DFT results

[rev-vdW-DF2] Ge2SbGaTe5 (P3m1), +0.75% biaxial strain in the (0001) plane: lattice constant a = 4.224 Å, density = 6.319 g/cm³, mean distance to the nearest neighbour = 2.934 Å, shortest distance from Te to its first shell of neighbours = 2.796 Å, longest distance from Te to its first shell of neighbours = 3.196 Å
[WC] Au₂O₃I (No. 166) (remark: doubtful): density of states within about 0.4 eV of the Fermi level = 0.734 states/eV per atom
[DFT-PBEsol] B2 HfCo (No. 221), at 12 gigapascals (remark: not the ground state): mean Fermi velocity = 4.257 10⁵ m/s, spin polarisation near the Fermi level = -5.52 %
[DFT-PBE] Mn₆Pt₅Co (No. 47): magnetic moment = 2.20 μB per atom
[WC] Cu₅FBr₄ (No. 139): density of states within about 0.2 eV of the Fermi level = 0.058 states/eV per atom
[DFT-PBE] In2ScGaO6 (R3): calculated smallest direct gap = 2.279 eV
[rev-vdW-DF2] ordered Ge₀.₂Si₀.₈C (No. 160), at 1.5 gigapascals: lattice constant a = 2.706 Å, lattice constant c = 50.72 Å, density = 3.796 g/cm³, mean distance to the nearest neighbour = 1.887 Å, shortest distance from Ge to its first shell of neighbours = 2.590 Å, longest distance from Ge to its first shell of neighbours = 2.706 Å
[HSE06@PBE] In₂Ga₂SSe₃ (No. 156), -1.5% biaxial strain parallel to (0001), zero out-of-plane strain: calculated smallest direct gap = 1.377 eV
[PBE+U] CsAgVF₆ (No. 74): magnetic moment = 0.11 μB per atom
[DFT-PBE] LaCo2Ga2 (P4/nmm): magnetic moment = 0.00 μB per atom
[EAM (force field)] hexagonal close-packed platinum, +4.5% biaxial strain parallel to (0001), zero out-of-plane strain: energy relative to the unstrained cell = 99.42 meV/atom, mean in-plane stress, positive in tension = 20.72 GPa
[SevenNet-l3i5 (machine-learned potential)] ordered Mn₃Sn₀.₅Ge₀.₅ (No. 123) (remark: not the ground state): bulk modulus = 102 GPa
[rSCAN] Ti3Hf3Al2C4 (P-3m1): density of states within about 0.4 eV of the Fermi level = 0.258 states/eV per atom
[DFT-r2SCAN] Li₂RhIn (No. 216), at 5 gigapascals: density of states within about 0.2 eV of the Fermi level = 0.323 states/eV per atom, mean Fermi velocity = 8.209 10⁵ m/s
[DFT-PBEsol] YInAl2N4 (Pmmm): volume = 11.3 Å³ per atom
[SevenNet-0 (machine-learned potential)] NiCu2Al (F-43m): elastic constant C11 = 144.2 GPa, elastic constant C12 = 151.9 GPa, elastic constant C44 = 69.38 GPa